Simulation summary

r2SCAN on r2SCAN+rVV10 geometries gives a free-standing (011) film of 5 cation layers cut from polar orthorhombic (Pca21) ZrO2 (polar axis c, bare) (remark: not checked against measurements) a ΔE_bulk of the parent phase relative to the m-phase (P21/c) of 50.0 meV per cation.
LDA on r2SCAN+rVV10 geometries predicts that a free-standing (110) slab of tetragonal (P42/nmc) HfO2 with 6 cation layers (hkl in the 3.6 × 3.6 × 5.2 Å cell setting, NH-for-O substitution at 2 per 26 Å² on each face) (remark: not checked against measurements) has a ΔE_bulk of the parent phase relative to the m-phase (P21/c) of 114.6 meV per cation.
r2SCAN on r2SCAN+rVV10 geometries predicts that a polar o-phase (Pca21) Hf0.5Zr0.5O2 (111) film with 8 layers of metal ions and vacuum on both sides (bare faces, alternately stacked Hf and Zr planes, polar direction parallel to c) (remark: not checked against measurements) has a ΔE_bulk of the parent phase relative to the m-phase (P21/c) of 54.6 meV per cation and a vacuum level difference between the polar faces (positive minus negative) of -3.12 eV.